Computed values

| crystal | symmetry | system | functional | remark | calculated band gap [eV] |
|---|---|---|---|---|---|
| Ca₃Y | P4/nmm, no. 129 | - | LDA | - | 0.0 |
| Zr₂Co₂Al | Immm, no. 71 | (100) surface plane, thickness t = 4.0 Å | HSE12s | - | 0.0 |
| scheelite-type RbO₄I | - | - | HSE06 | doubtful: two programs disagree under PBEsol | 4.7 |
| PtI2Br | C2/c | - | r2SCANh | - | 0.9 |
| Ca₃Ag₂Ge₄ | C2/m, no. 12 | (010) surface plane, thickness t = 6.5 Å | HSE06 | - | 0.0 |
| Zr5NbPt2 | P-4m2 | - | HSE06 | - | 0.0 |
| ZrSnSe₄ | P2/m, no. 10 | free-standing 2D crystal, thickness 1 layer | r2SCAN+rVV10 | - | 0.0 |
| Ga4NPAs2 | I-42m | (100) surface, 8.0 Å film | HISS | doubtful: the run may have ended in a false, metastable or unconverged electronic or spin state | 0.0 |
| La5NS4 | R-3m | (11-20) surface, 6.0 Å film | HSE06 | - | 0.0 |
| Fe₂NiGa | F4̄3m, no. 216 | (110) surface plane, thickness t = 4.0 Å | PBEsol+DMFT | - | 0.0 |
| AsSe₂ | C2/m, no. 12 | - | TASK | - | 1.1 |
| CoPt2Cu | - | (110) film, about 8 Å thick, with Al for the outermost Co | PBEsol | - | 0.0 |